First-principles data

Within ωB97X-D3(BJ), the transition state of the gas-phase protolysis Co(Me-amd)2 + N2H4 → Co(Me-amd)(NH2NH) + HMe-amd (quartet path; HMe-amd: N,N'-dimethylacetamidine, Me-amd: N,N'-dimethylacetamidinate) is found to have a Co-N distance (breaking bond) of 2.00 Å, a Co-N Mayer bond order (breaking bond) of 0.57, a H-N distance (breaking bond) of 1.34 Å, a H-N Mayer bond order (breaking bond) of 0.55, a length of the forming Co–N bond of 1.99 Å and a Mayer bond order (MBO) of the Co–N bond being formed of 0.66. Mn solute occupying a host-atom site in the Σ5 (210)/[001] symmetric tilt GB of fcc Cu (one Mn atom per 0.14 nm² of GB area, tension normal to the GB at 0 K, lateral lattice parameters fixed, 30-site bicrystal, minimum width 3.6 Å, GB spacing 12 Å) was studied in DFT-r2SCAN (remark: not checked against measurements; usually a few % past an instability), where its σ_ideal (peak normal tensile stress) equals 18.2 GPa. Within PBEsol on r2SCAN+rVV10 geometries, a free-standing (010) film of 6 cation layers cut from polar orthorhombic (Pca21) HfO2 (polar axis c, 2×1 cell, bare, doped with 1 Si for Hf per 53 Å² cell, dopants in the outermost cation layer at the face with the higher vacuum level before doping) (remark: not checked against measurements) is found to have a Si substitution energy referenced to α-cristobalite (taken up) and monoclinic HfO2 (given off) of -0.322 eV per Si and a dopant-induced change in the vacuum energy difference across the slab (surface with higher E_vac before doping minus the opposite surface) of -0.15 eV. interstitial H near the interface of SiO2 on relaxed Si0.25Ge0.75(001) (8.6 Å into Si0.25Ge0.75 from interface 1, bonded to 1 Ge + 1 Si at charge +1 and to 1 Si at charge -1) was studied in DFT-HSE06 (remark: one site in one model; a metastable level; this method missed its lab check; includes rebonding), where its vertical transition level relative to the valence band maximum of Si0.25Ge0.75, q = -1 → 0 equals -0.09 eV, its Franck-Condon shift in the final state of the -1 → 0 charge transition equals 0.19 eV and its mass-weighted distortion ΔQ (0/-1) equals 8.2 amu^½ Å. a Si dangling bond (backed by three O) with added NH2 near the interface of SiO2 on Si(110) (a-SiO2 side of interface 2, d = 4.3 Å) was studied in DFT-HSE06 (remark: one site in one model), where its integrated spin density in charge state 0 equals 0.00 μ_B. Within DFT-r2SCAN, an O atom (bonded to 3 Ga at 1.83 to 2.03 Å) in amorphous Ga-Zn-O with Ga:Zn = 1:1 (defect-free, melt-quenched sample 3) (remark: such values missed their lab check; a learned potential made the glass) is found to have a C_Q(¹⁷O) of 5.05 MHz and a quadrupole asymmetry parameter η of 0.21. Within r2SCAN on r2SCAN+rVV10 geometries, the reaction Si-O + HF → Si-F + H-O of one molecule with one Si-O bond in non-crystalline Na2Si2O5 (one bond chosen as representative, 1.61 Å long, coordination 4 O at the attacked Si and 2 Si at the leaving O, angle at that O 162°) (remark: barely checked against measurements; a learned potential made the glass; other bonds change too; probably about 0.2 eV too low, to judge by coupled cluster on molecules; the search is unsure in glasses with a metal; leaves out any barrier to the bond's final parting; a higher saddle may lie on the way) is found to have a saddle-point energy (isolated molecule + pristine glass taken as zero) of 0.95 eV. Within r2SCAN+rVV10//rev-vdW-DF2, the sublimation 1/4 Cu4(C6H14PSe2)4(s) → CuC6H14PSe2(g) (C6H14PSe2 has SMILES CC(C)P(=[Se])([Se-])C(C)C) (molecular crystal, space group P21/c, Z = 4 in the primitive cell) (remark: the same calculation in rev-vdW-DF2 missed its lab check on differences between like compounds) is found to have an energy of sublimation in the static-lattice approximation of 222.1 kJ mol⁻¹ and a ΔH_sub(298 K) estimated as ΔE_static − 2RT of 217.1 kJ mol⁻¹. An O atom (bonded to 2 Ga and 2 Zn; 2.65 Å from the defect) at interstitial H (charge -1; as H on metal; nearest metals Ga at 1.6 Å, Zn at 1.9 Å, Ga at 3.0 Å, Ga at 3.3 Å and Ga at 3.6 Å) in amorphous Ga-Zn-O with Ga:Zn = 2:1 was studied in LAK on r2SCAN geometries (remark: such values missed their lab check; a learned potential made the glass; usually not the lowest form at this charge; includes a lasting rearrangement of the glass; the sign means little, as η is near 1), where its C_Q(¹⁷O) equals 1.64 MHz. Within DFT-HSE06, Ti on C's site in C [Fd-3m] (net spin 1 μB at charge +1 and 0 μB at charge 0) is found to have a total mass-weighted distortion ΔQ (+1/0) of 0.67 amu^½ Å and a largest atom displacement on changing charge state, +1/0 of 0.11 Å. Within DFT-HSE06, a complex of a Zn-for-Al substitution and a H interstitial defect in AlN (charge +1, spin 1/2, about Cs symmetry, nucleus: N with 3 Al at 1.90 to 1.94 Å and 1 Zn at 2.04 Å, with the most spin) is found to have a ¹⁴N HFC principal value Aii (lowest in magnitude) of -10.9 MHz, an intermediate-magnitude principal value of the ¹⁴N hyperfine tensor of -11.1 MHz, a ¹⁴N HFC tensor principal value of greatest magnitude of 60.8 MHz and a core-polarization contribution to the ¹⁴N isotropic hyperfine coupling constant of -24.0 MHz. Within ωB97M-V/SMD//B3LYP-D4, the first transition state in the aqueous oxidation of the Si-Ge bond of SiF3-Ge(SiH3)3 (a cluster model of SiGe) by peracetic acid (3 further explicit waters, etchant at 1 mol/L, multistep oxidation; at this point: Si-O forms and H transfer) is found to have a Wiberg bond index of the Si–Ge bond to the leaving group of 0.90, an IAO atomic charge at the Si centre of 1.69 e, an IAO partial charge of the leaving germanium atom of -0.37 e and a Si-O Wiberg bond order (forming bond) of 0.28. Within PBEsol on HSE06 geometries, an O vacancy with added N (charge +5; 2.1 Å into the amorphous InGaZnO4 from the interface; nearest its centre are N at 0.0 Å, O at 1.2 Å and O at 1.3 Å) in a stack of amorphous SiO2 on amorphous InGaZnO4 (remark: atoms' shifts narrowly missed their lab check; one small model of the interface; includes a wider rearrangement of the stack; an unsure alignment; atoms move off their sites; the passivant doesn't stay bonded at the defect) is found to have a Zn 2p ΔBE due to the defect (initial state, single atom, r = 3.6 Å from the defect centre) of 0.86 eV, a defect-induced O 1s XPS binding energy shift in the initial-state approximation for the one atom of the lower-valued of 2 types located 3.7 Å from the center of the defect of 0.98 eV, an initial-state contribution to the defect-induced O 1s binding-energy shift ΔEB of an individual atom 3.7 Å from the defect center (algebraically higher of 2 distinct shifts at that distance) of 2.45 eV and a Ga 2p ΔBE due to the defect (initial state, single atom, r = 3.8 Å from the defect centre) of 0.48 eV. The reaction H(g) → H(surface) on H-covered Co(0001) at a coverage of 1.6 H atoms/nm², starting from the clean surface (lateral cell area of 0.63 nm²) was studied in rev-vdW-DF2//r2SCAN+rVV10 (remark: r2SCAN+rVV10 missed its lab check), where its average ΔE of reaction over the coverage range from zero to the present coverage equals -2.96 eV. Within RPBE//r2SCAN+rVV10, the reaction N-SiH2(NHtBu)* + H → N-SiH(NHtBu)* + H2 (hydrogen abstraction by a radical; following N-H* + SiH2(NHtBu)2 → N-SiH2(NHtBu)* + tBuNH2; the grafted Si is bonded to one NH of the surface) on β-Si3N4(0001) with 6.0 NH2 and 6.0 NH per nm² (1.50 nm² cell) (remark: not checked against measurements) is found to have an Ea (from the adsorbed state) of -0.01 eV, a transition-state energy relative to the separated reactants of 0.10 eV, a reverse activation energy relative to the adsorbed products of 0.82 eV and an overall energy barrier including desorption (largest rise from any state to a subsequent one) of 0.11 eV. gaseous CrO2(OH)(OiPr) (name: hydroxo(isopropoxo)dioxochromium) was studied in ωB97M-V without VV10//ωB97X-D3(BJ), where its permanent dipole moment (PDM) equals 2.78 D. Within DFT-r2SCAN, Ta substituting for Ti at the (131) twin boundary in C54 TiSi2 (one solute atom per 0.73 nm², with a the shortest axis and c the longest) (remark: not checked against measurements) is found to have an effect of solute on work of separation, per solute atom, Rice-Wang (positive = cohesion-enhancing, negative = embrittling), without solute rearrangement to other surface sites of 0.64 eV, a change in the Griffith work of interfacial separation due to the solute (solute left at the site where cleavage finds it) of 0.14 J m-2 and a ΔE_seg,surf vs substitutional site in bulk TiSi2, as-cleaved solute position, negative if bound of 0.71 eV. Within harmonic transition-state theory on rev-vdW-DF2, the reaction Co(CH2CHCH2)(CO)3* → Co(CO)3* + CH2CHCH2* on Co/Si-terminated CoSi2(110) (remark: this method missed its lab check on barriers; an adsorbed state has a lower form, perhaps behind a barrier; the path may rise further; only an estimate, as no saddle converged; further bonds break past the saddle) is found to have a log10 of the rate constant of the forward reaction in s⁻¹ at 200 °C of 11.3, a log10 of the rate constant of the forward reaction in s⁻¹ at 300 °C of 11.4 and a log10 of the rate constant of the forward reaction in s⁻¹ at 400 °C of 11.5. Within DFT-r2SCAN, Ta on W's site next to interstitial H in 2H-WS2 [P63/mmc] (2H polytype, at the measured lattice, charge 0, C2v symmetry, local vibrational mode: the 3rd highest of 4) is found to have a kinetic energy distribution (KED) fraction for the H atom in the defect of 0.96 and a polar angle θ of the displacement relative to c (defect H) of 0 °. an Mo atom dissolved interstitially in amorphous CaMgSi2O6 (mean of per-cell minimum-energy sites) was studied in PBEsol on r2SCAN geometries (remark: not checked against measurements; a learned potential made the glass), where its (+3/+4) CTL above the VBM equals 1.05 eV, its (+1/+3) CTL above the VBM equals 2.56 eV and its (0/+1) CTL above the VBM equals 3.23 eV. an In vacancy near the interface of HfO2 on In-terminated InAs(001) (6.7 Å into the InAs from interface 2, the lower cation-terminated (001) face of InAs against HfO2, at a site bonded to 4 As) was studied in DFT-HSE06 (remark: one site in one model; the defect moves or rebonds away from this site; this method missed its lab check; includes rebonding), where its mass-weighted distortion ΔQ (+3/+1) equals 35.1 amu^½ Å. Within DFT-PBEsol, monolayer AlGaS2Se in the α-In2Se3 structure (bottom to top: S-Al-Se-Ga-S) (opposite-polarity state, independently optimized lattice, zero at the polar form with the fourfold cation beneath) (remark: not checked against measurements) is found to have an E − E_polar of -401.21 meV per 5-atom cell. A hydroxyl's O at an O vacancy holding two H (charge +2) in amorphous InGaZnO_x (In/Ga/Zn molar ratio 5/1/3) was studied in DFT-r2SCAN (remark: such values missed their lab check; a learned potential made the glass; some sites include a lasting rearrangement of the glass), where its average absolute ¹⁷O quadrupole coupling constant C_Q for 6 sites equals 4.68 MHz, its minimum absolute nuclear quadrupole coupling constant C_Q of oxygen-17 among 6 sites equals 3.16 MHz, its largest absolute ¹⁷O quadrupole coupling constant C_Q among 6 sites equals 5.96 MHz, its ¹⁷O NQCC (C_Q) magnitude scatter (1σ, N = 6 sites) equals 0.93 MHz, its average absolute quadrupolar coupling constant C_Q of O-17, 3 sites bonded to 3 In equals 4.58 MHz and its mean magnitude of the ¹⁷O quadrupolar coupling constant C_Q over the 3 sites coordinated by 1 In and 2 Zn equals 4.79 MHz. Within DFT-r2SCAN, interstitial He diffusion in Ni2Al3 [P-3m1] (at the top of the highest barrier on the 3D diffusion pathway, 2 Ni and 1 Al neighboring He) (remark: rough, from a coarse k-mesh) is found to have a relaxation volume of 11.6 Å3.